[DFT-HSE06] hafnium dioxide [Pca2_1], (V_O + Sc_Hf) complex, in its lowest form at each charge (remark: not checked against measurements): defect relaxation volume for q = 0 = -0.7 Å^3
[DFT-r2SCAN] elemental silicon-I, (Sn_Si + Pt_Si) complex, in its lowest form at each charge: relaxation volume at charge -1, Fermi level at the top of the valence band = 10.1 Å^3, relaxation volume ΔV_rel of the -1 charge state, Fermi energy at the conduction band edge = 12.9 Å^3, lowest (most negative or least positive) strain derivative of the formation energy among defect orientations, (001) biaxial tension, charge state -1, Fermi level at the valence band maximum = -132 meV/%, upper bound over defect orientations of the formation energy change per unit tensile biaxial strain in the (001) plane, charge -1, Fermi level at VBM = -50 meV/%, strain derivative of the defect formation energy for uniaxial stress along [110] (tensile strain positive), charge state -1, EF at the VBM, minimum over defect orientations = -132 meV/%, max ∂E_form/∂ε for [110] uniaxial stress, tension positive, maximum taken over orientations, charge state q = -1, εF = VBM = 9 meV/%
[DFT-r2SCAN] theta-aluminium oxide, point defect C_i, in the lowest form on its migration path (remark: not checked against measurements): relaxation volume at charge -2, Fermi level at the top of the valence band = 14.9 Å^3, relaxation volume ΔV_rel of the -2 charge state, Fermi energy at the conduction band edge = 0.5 Å^3
[DFT-PBEsol] gold [Fm-3m], point defect C_i, in the lowest form on its migration path (remark: this method missed its lab check): relaxation volume = 12.5 Å^3